- Σ5 (430)/(100)[001] asymmetric tilt grain boundary in CsCl-type NiAl: DFT (r2SCAN) minimum Al-Al distance 2.54 Å, shortest aluminum-nickel distance 2.34 Å, minimum Ni-Ni distance 2.39 Å